{"compound": "Mo2SSe2Te", "space_group": "P-3m1, no. 164", "method": "PBE+D3(BJ)", "calculated width of the largest electronic gap close to E_F [eV]": 0.406, "calculated occupied-unoccupied gap [eV]": 0.406}
{"compound": "GaLuO3", "space_group": "R3c, no. 161", "method": "PBE+D3(BJ)", "remark": "doubtful: it includes the strain energy of another functional's geometry", "formation energy per atom [eV atom⁻¹]": -2.69}
{"compound": "GaIn3S3Se", "space_group": "Pm, no. 6", "method": "PET-OMat-S+D3(BJ) (machine-learned potential)", "volume [Å^3/atom]": 25.7}
{"compound": "Al2GaInO6", "space_group": "Cm, no. 8", "method": "PBE+D3(BJ)", "CBM effective mass [m0]": 0.29}